Calculated properties

## In₂Al₃Sb₅ [Cm], neutral indium-on-aluminum antisite defect (site 1 of 3), 30-atom cell, from the pure elements
PET-OMat-S (machine-learned potential) results
defect formation energy: 0.05 eV